Simulation summary

Within r2SCAN + spin-orbit coupling, Y3Co2In in P4/mmm, #123 is found to have a μ_orb of Co (spins ∥ c) of 0.055 μ_B and a cobalt orbital moment m_orb for S ∥ a of 0.059 μ_B. Li5PS4Cl2 in Amm2, #38 was studied in r2SCAN, where its electron DOS effective mass equals 1.6 m0, its electron effective density of states (Nc) at 300 K equals 5e+19 cm^-3, its energy distance from the lowest conduction band to the next equals 1.08 eV, its valence-band hole effective mass equals 1.5 m0, its density-of-states mass md* for holes equals 2.6 m0 and its valence band effective density of states Nv at 300 K equals 1.1e+20 cm^-3.